DFT results

Compound & System & Method & Remark & Δ‡H (one step, 298 K, from separated reactants) [kJ/mol] & Single-step activation entropy from isolated reactants at T = 298 K, p = 1 bar [J/(mol K)] \\
\hline
the gas-phase reaction Pd(iPr-amd)2 + H2O → Pd(OH)(iPr-amd) + HiPr-amd & iPr-amd: N,N'-diisopropylacetamidinato & PBE0-D3(BJ) & not checked against measurements; the saddle lies below the separated products; the barrier from the reactants' complex may be much higher & 29.4 & -155 \\